{"compound": "β-ZrF4(100) plus one ZrF4 formula unit", "system": "ligand transfer F* + AlCl3 → Cl* + AlFCl2, which hands Cl to the added Zr atom (originally bonded to 6 F), 1.54 nm² slab cell", "method": "r²SCAN+rVV10", "chlorine-zirconium distance in the transition-state geometry, for the bond that forms [Å]": 2.58, "aluminum-fluorine distance in the transition-state geometry, for the bond that forms [Å]": 1.93, "r(Al-Cl) at the TS, bond broken [Å]": 2.37, "r‡(F-Zr), shorter of two cleaved bonds [Å]": 2.16, "r‡(F-Zr), longer of two cleaved bonds [Å]": 2.39, "lower bound for the TS imaginary mode (magnitude) [cm^-1]": 101}
{"compound": "fluorinated (-111)-oriented slab of monoclinic ZrO2 with 18.0 × 10¹⁴ fluorine atoms per cm²", "system": "ligand transfer F* + NbCl5 → Cl* + NbFCl4, which hands Cl to a top Zr atom (originally bonded to 5 F and 3 O), 1.33 nm² slab cell", "method": "r²SCAN+rVV10", "remark": "the starting site has a lower form; the surface is metastable, as it has a lower form", "chlorine-zirconium distance in the transition-state geometry, for the bond that forms [Å]": 2.80, "niobium-fluorine distance in the transition-state geometry, for the bond that forms [Å]": 2.04, "r(Nb-Cl) at the TS, bond broken [Å]": 3.30, "r(F-Zr) at the TS, bond broken [Å]": 2.15, "lower bound for the TS imaginary mode (magnitude) [cm^-1]": 33}